Calculated properties

- Heusler SnFe2Ti: PET-OMat-S (machine-learned potential) Voigt–Reuss–Hill shear modulus 103.0 GPa, polycrystalline Young's modulus (Hill) 258.0 GPa, C11 304.0 GPa, C12 109.0 GPa, C44 106.8 GPa, Poisson's ratio (Voigt–Reuss–Hill average) 0.253
- trigonal Sn3Ge2Si3 (P3m1, #156): MACE-MPA-0 (machine-learned potential) Voigt–Reuss–Hill shear modulus 25.22 GPa, polycrystalline Young's modulus (Hill) 66.09 GPa, C11 82.00 GPa, C12 38.29 GPa, C13 42.26 GPa, C33 123.8 GPa
- trigonal W2ZrTa3C3 (P3m1, #156): MACE-MPA-0 (machine-learned potential) (remark: doubtful: the cell is unstable against strain in DFT) Voigt–Reuss–Hill shear modulus 88.99 GPa, polycrystalline Young's modulus (Hill) 238.8 GPa, C11 434.2 GPa, C12 165.0 GPa, C13 163.7 GPa, C33 407.6 GPa
- Hf3ZrBi2As2 (P3m1): PET-OMAD-S (machine-learned potential) Voigt–Reuss–Hill shear modulus 54.60 GPa, polycrystalline Young's modulus (Hill) 140.2 GPa, C11 150.1 GPa, C12 71.06 GPa, C13 93.29 GPa, C33 168.1 GPa
- Zr2NbGe2 (P4/mbm): SevenNet-l3i5 (machine-learned potential) Voigt–Reuss–Hill shear modulus 52.19 GPa, polycrystalline Young's modulus (Hill) 139.6 GPa, C11 206.7 GPa, C12 119.3 GPa, C13 108.5 GPa, C33 199.1 GPa
- monoclinic Mg2Sr3Sb4 (C2/m, #12): MACE-MPA-0 (machine-learned potential) Voigt–Reuss–Hill shear modulus 18.99 GPa, polycrystalline Young's modulus (Hill) 47.33 GPa, Poisson's ratio (Voigt–Reuss–Hill average) 0.246, aggregate compressional wave velocity VP 3.525 km s⁻¹, polycrystalline transverse sound velocity 2.045 km s⁻¹, θD from the mean sound velocity 211.8 K
- rhombohedral cesium hexafluorouranate(V) (CsUF6) (R-3, #148): SevenNet-0 (machine-learned potential) Voigt–Reuss–Hill shear modulus 10.17 GPa, polycrystalline Young's modulus (Hill) 25.49 GPa, C11 48.91 GPa, C12 16.95 GPa, C13 5.97 GPa, C33 19.38 GPa
- tetragonal Al3Co3Ta2 (P4mm, #99): MACE-MPA-0 (machine-learned potential) Voigt–Reuss–Hill shear modulus 81.94 GPa, polycrystalline Young's modulus (Hill) 210.3 GPa, C11 242.3 GPa, C12 135.1 GPa, C13 125.0 GPa, C33 207.9 GPa
- orthorhombic NiCoRhV (Pmmm, #47): MACE-MPA-0 (machine-learned potential) Voigt–Reuss–Hill shear modulus 136.9 GPa, polycrystalline Young's modulus (Hill) 345.3 GPa, Poisson's ratio (Voigt–Reuss–Hill average) 0.261, aggregate compressional wave velocity VP 6.777 km s⁻¹, polycrystalline transverse sound velocity 3.852 km s⁻¹, θD from the mean sound velocity 553.5 K
- tetragonal RuMnTa2 (P4/mmm, #123): PET-OMat-S (machine-learned potential) Voigt–Reuss–Hill shear modulus 76.19 GPa, polycrystalline Young's modulus (Hill) 207.0 GPa, C11 346.2 GPa, C12 175.6 GPa, C13 204.3 GPa, C33 329.6 GPa
- monoclinic NbW2ZrC4 (C2/m, #12): MACE-MPA-0 (machine-learned potential) Voigt–Reuss–Hill shear modulus 142.5 GPa, polycrystalline Young's modulus (Hill) 365.2 GPa, Poisson's ratio (Voigt–Reuss–Hill average) 0.281, aggregate compressional wave velocity VP 6.527 km s⁻¹, polycrystalline transverse sound velocity 3.602 km s⁻¹, θD from the mean sound velocity 532.0 K
- ScBiSe3 (P21/m): SevenNet-l3i5 (machine-learned potential) Voigt–Reuss–Hill shear modulus 13.45 GPa, polycrystalline Young's modulus (Hill) 35.19 GPa, Poisson's ratio (Voigt–Reuss–Hill average) 0.308, aggregate compressional wave velocity VP 2.938 km s⁻¹, polycrystalline transverse sound velocity 1.549 km s⁻¹, θD from the mean sound velocity 167.7 K
- Ta3W2Nb (Cmmm): PET-OMat-S (machine-learned potential) Voigt–Reuss–Hill shear modulus 45.17 GPa, polycrystalline Young's modulus (Hill) 126.6 GPa, Poisson's ratio (Voigt–Reuss–Hill average) 0.401, aggregate compressional wave velocity VP 4.146 km s⁻¹, polycrystalline transverse sound velocity 1.685 km s⁻¹, θD from the mean sound velocity 218.9 K
- MnRePt6Ni (Fmm2): PET-OMat-S (machine-learned potential) Voigt–Reuss–Hill shear modulus 92.72 GPa, polycrystalline Young's modulus (Hill) 244.2 GPa, Poisson's ratio (Voigt–Reuss–Hill average) 0.317, aggregate compressional wave velocity VP 4.306 km s⁻¹, polycrystalline transverse sound velocity 2.230 km s⁻¹, θD from the mean sound velocity 304.4 K
- YMoN2 (R-3m): PET-OMAD-S (machine-learned potential) Voigt–Reuss–Hill shear modulus 130.2 GPa, polycrystalline Young's modulus (Hill) 329.4 GPa, C11 390.9 GPa, C12 146.2 GPa, C13 162.7 GPa, C33 372.5 GPa
- Fe4CoAs4 (I4/m): MACE-MPA-0 (machine-learned potential) Voigt–Reuss–Hill shear modulus 41.85 GPa, polycrystalline Young's modulus (Hill) 105.5 GPa, C11 94.46 GPa, C12 53.06 GPa, C13 60.77 GPa, C33 135.3 GPa